DFT results

| crystal | symmetry | method | result |
|---|---|---|---|
| ordered RbO2I0.5Cl0.5 | C2/m | HSE06 | avg. distance from Cl to its 2 NNs 1.555 angstrom; avg. distance from I to its 2 NNs 1.853 angstrom |
| KV2Br5Cl | Cm | r²SCAN | avg. distance from Cl to its 2 NNs 2.426 angstrom; avg. distance from Br to its 2 NNs 2.591 angstrom |
| OsOBrCl | C2/c | r2SCAN+D3(BJ) | avg. distance from Cl to its 2 NNs 2.395 angstrom; avg. distance from Br to its 2 NNs 2.534 angstrom |
| ordered PtI1.5BrCl0.5 | P1 | r²SCAN | avg. distance from Cl to its 2 NNs 2.692 angstrom |